Calculated properties

SrPt2S4 [P21/m], (010) surface, ending in half a plane of PtS2 over SrPtS2
functional: r²SCAN
outer atoms move out from slab middle (Pt): -0.28 Å

zeta-Fe2N-type W₂C, (001) facet, terminated by a half layer of C over W
functional: r²SCAN
outer atoms move out from slab middle (C): -0.13 Å

InSbS₃ [Pnma, no. 62], (001) facet, terminated by S over Sb
functional: r²SCAN+rVV10
outer atoms move out from slab middle (S): 0.02 Å

NaLa₆OsI₁₂ [R3̄, no. 148], (112̄0) facet, terminated by I over I
functional: r²SCAN+rVV10
outer atoms move out from slab middle (I): -0.08 Å

CaPtIn [Pnma, no. 62], (001) facet, terminated by Ca over Pt
functional: r²SCAN
outer atoms move out from slab middle (Ca): -0.06 Å

LaOs₄B₄ [P4₂/n, no. 86], (100) facet, terminated by a half layer of La over Os
functional: r²SCAN
outer atoms move out from slab middle (La): -0.20 Å

sørensenite (Na₄Be₂SnSi₆O₁₈·2H₂O), (100) facet, terminated by a half layer of Be over 2 O
functional: r²SCAN
outer atoms move out from slab middle (Be): -0.65 Å

CrN₂ [P6₃/mmc, no. 194], (0001) facet, terminated by N over Cr
functional: r²SCAN
outer atoms move out from slab middle (N): -0.11 Å

Ba2La2ZnW2O12 [R-3], (0001) surface, ending in Ba over 3 O
functional: r²SCAN
outer atoms move out from slab middle (Ba): -0.22 Å

Mn₃Al₅ [I4/mmm, no. 139], (101) facet, terminated by a half layer of Al over Al and Mn
functional: r²SCAN
outer atoms move out from slab middle (Al): -0.08 Å

MnInO₃ [P6₃/mmc, no. 194], (101̄1) facet, terminated by a half layer of In over 2 O
functional: r²SCAN+U
outer atoms move out from slab middle (In): -0.51 Å

Ba₂Si₃O₈ [P2₁/c, no. 14], (001) facet, terminated by O over Ba, 2 O, BaSi, O, 2 O, Si, 2 O, Si, Si, 2 O, Si, 2 O, O, BaSi and O
functional: r²SCAN
outer atoms move out from slab middle (O): -0.10 Å

ordered ZnSnAs₁.₅P₀.₅ [C2, no. 5], (100) facet, terminated by a half layer of As over ZnSn
functional: r²SCAN+rVV10
outer atoms move out from slab middle (As): 0.07 Å

Zr3Fe [C2/m], (20-1) surface, ending in Zr over ZrFe
functional: r²SCAN
outer atoms move out from slab middle (Zr): -0.47 Å

MgGaN [P4/nmm, no. 129], (100) facet, terminated by a half layer of MgGaN over MgGaN
functional: r²SCAN
outer atoms move out from slab middle (Mg): -0.32 Å
outer atoms move out from slab middle (Ga): 0.00 Å
outer atoms move out from slab middle (N): -0.28 Å

calcium ferrite-type MgAl₂O₄ [Pnma, no. 62], (100) facet, terminated by O over Al
functional: r²SCAN
outer atoms move out from slab middle (O): 0.10 Å

MgSnN₂ [Pna2₁, no. 33], (100) facet, terminated by MgSnN₂ over MgSnN₂
functional: r²SCAN
outer atoms move out from slab middle (Sn): -0.27 Å
outer atoms move out from slab middle (Mg): -0.16 Å

CsCu₂Br₃ [Cmcm, no. 63], (010) facet, terminated by a half layer of Cu over 2 Br
functional: r²SCAN+rVV10
outer atoms move out from slab middle (Cu): -0.66 Å

Sr₂Pd₃P₃ [Immm, no. 71], (100) facet, terminated by Sr₂Pd₃P₃ over Sr₂Pd₃P₃
functional: r²SCAN
outer atoms move out from slab middle (Sr): -0.01 Å

VCr2Ga [Ama2], (100) surface, ending in half a plane of Cr over VCrGa, pattern: 2 of 2 that end so
functional: r²SCAN
outer atoms move out from slab middle (Cr): -0.05 Å

K₂NaMoF₆ [Fm3̄m, no. 225], (110) facet, terminated by 2 F over K₂NaMoF₂
functional: r²SCAN+U
outer atoms move out from slab middle (F): -0.22 Å

cubic Pb₂MgTeO₆, (100) facet, terminated by a half layer of Pb₂O₂ over MgTeO₄
functional: r²SCAN
outer atoms move out from slab middle (O): 0.05 Å
outer atoms move out from slab middle (Pb): -0.32 Å

Sc₂V₃O₈ [P1̄, no. 2], (001) facet, terminated by Sc over 2 O
functional: r²SCAN+U
outer atoms move out from slab middle (Sc): -0.49 Å

cubic perovskite SrGeO₃, (110) facet, terminated by a half layer of O over SrGeO
functional: r²SCAN
outer atoms move out from slab middle (O): -0.06 Å

MnPdTeO₆ [P3̄1c, no. 163], (101̄2) facet, terminated by 2 O over 2 O and PdTe
functional: r²SCAN+U
outer atoms move out from slab middle (O): -0.01 Å

Sr3TiO5 [I4/mcm], (112) surface, ending in half a plane of Sr4O2 over 2 O
functional: r²SCAN
outer atoms move out from slab middle (O): 0.01 Å

Sr5In3 [I4/mcm], (101) surface, ending in half a plane of Sr over Sr and In
functional: r²SCAN
outer atoms move out from slab middle (Sr): -0.26 Å

laurionite-type Ba(OH)I, (101) facet, terminated by I over H
functional: r²SCAN+rVV10
outer atoms move out from slab middle (I): 0.04 Å

Ba₃LaPt₂O₉ [C2/c, no. 15], (100) facet, terminated by a half layer of O over a half layer of O and O
functional: r²SCAN
outer atoms move out from slab middle (O): -0.43 Å

PrRh₃C [Pm3̄m, no. 221], (111) facet, terminated by a half layer of C over PrRh₃
functional: r²SCAN
outer atoms move out from slab middle (C): -0.75 Å

MnSiO₃ [C2/c, no. 15], (110) facet, terminated by O over Mn
functional: r²SCAN+U
outer atoms move out from slab middle (O): 0.01 Å

BaSb3 [C2/m], (110) surface, ending in Sb over Ba
functional: r²SCAN+rVV10
outer atoms move out from slab middle (Sb): -0.27 Å